trigonal Li₂NaH₃ [P3̄m1]
functional: GGA-PBE
calculated maximum bandgap in the neighbourhood of the Fermi energy: 3.848 eV
calculated HOMO-LUMO gap: 3.848 eV